Calculations on hcp Cd with PBEsol yield a unit-cell edge length a of 2.937 angstrom, a lattice parameter c of 5.646 angstrom, a calculated density of 8.851 g/cm3 and a ⟨d_NN⟩ of 2.937 angstrom. In the lab, it shows a = 2.979, c = 5.616 Å (hcp, 293 K) and a density of 8.65 g/cm³ (distorted hexagonal).
Calculations on zinc-blende CdTe (F-43m) with PBEsol yield a unit-cell edge length a of 6.493 angstrom, a calculated density of 5.823 g/cm3, a ⟨d_NN⟩ of 2.812 angstrom, a shortest Te–X distance (X in the first shell) of 2.812 angstrom and a longest Te–neighbour distance in the first coordination sphere of 2.812 angstrom. As measured, CdTe (F-43m) has a = 6.46 Å (diamond-like) and a density of 5.86 g/cm³ (300 K).
With PBEsol, we obtain for L21 ScPd2In a unit-cell edge length a of 6.486 angstrom, a calculated density of 9.072 g/cm3 and a ⟨d_NN⟩ of 2.808 angstrom.
With PBEsol, we obtain for GaAlP2 (P3m1) ([0001] axis strained uniaxially by +1%) a unit-cell edge length a of 3.840 angstrom, a lattice parameter c of 6.396 angstrom, a calculated density of 3.226 g/cm3, a ⟨d_NN⟩ of 2.362 angstrom, a shortest Ga–X distance (X in the first shell) of 2.363 angstrom and a longest Ga–neighbour distance in the first coordination sphere of 2.378 angstrom.
With PBEsol, we obtain for TiNbCN (P3m1) a unit-cell edge length a of 2.963 angstrom, a lattice parameter c of 5.530 angstrom, a calculated density of 6.590 g/cm3 and a ⟨d_NN⟩ of 2.188 angstrom.
With PBEsol, we obtain for cubic ZrC (under 2 GPa) a unit-cell edge length a of 4.656 angstrom, a calculated density of 6.792 g/cm3, a ⟨d_NN⟩ of 2.328 angstrom, a shortest C–X distance (X in the first shell) of 2.328 angstrom, a longest C–neighbour distance in the first coordination sphere of 2.328 angstrom and a (V − V_0)/V_0 of -0.825 %. In the lab, ZrC (Fm-3m) at ambient pressure shows a density of 6.63 g/cm³ (298 K). In the lab, ZrC (fcc, Fm-3m) at ambient pressure shows a = 4.68 Å.
Calculations on MgGeN2 (R-3m) (-1.5% biaxial strain in the (0001) plane) with PBEsol yield a unit-cell edge length a of 2.921 angstrom, a lattice parameter c of 14.98 angstrom, a calculated density of 5.623 g/cm3, a ⟨d_NN⟩ of 2.061 angstrom, a shortest Ge–X distance (X in the first shell) of 2.022 angstrom and a longest Ge–neighbour distance in the first coordination sphere of 2.022 angstrom. When unstrained MgGeN2 (Pna21) is measured, the density is 4.41 g/cm³ (X-ray density, X-ray powder diffraction).
With PBEsol, we obtain for chalcopyrite AgInS2 (I-42d) a unit-cell edge length a of 5.801 angstrom, a lattice parameter c of 11.34 angstrom, a calculated density of 4.993 g/cm3 and a ⟨d_NN⟩ of 2.486 angstrom. Experimentally, it has a = 5.828, c = 11.19 Å (chalcopyrite, 298 K, low-temperature form) and a density of 4.97 g/cm³ (chalcopyrite).